DFT results

dichromium boride in I4/mcm; r2SCAN meta-GGA; modulus of elasticity in shear 205 GPa; Young modulus 504 GPa
CuAs2O6 in C2/m; r2SCAN+U+rVV10; modulus of elasticity in shear 51 GPa; Young modulus 139 GPa
HfZr2Rh3 in P-3m1; DFT (PBEsol); modulus of elasticity in shear 18 GPa; Young modulus 53 GPa
sodium yttrium oxide in C2/c; r2SCAN meta-GGA; modulus of elasticity in shear 65 GPa; Young modulus 161 GPa
Sc4Ir3 in R-3; r2SCAN meta-GGA; modulus of elasticity in shear 72.7 GPa; Young modulus 189 GPa
rubidium trimolybdate in C2/c; r2SCAN meta-GGA; modulus of elasticity in shear 10 GPa; Young modulus 25 GPa
antiperovskite Mg3AsN in Pm-3m; r2SCAN meta-GGA; modulus of elasticity in shear 80 GPa; Young modulus 188 GPa
Mg3Se2S in Cc; r2SCAN meta-GGA; modulus of elasticity in shear 19 GPa; Young modulus 50 GPa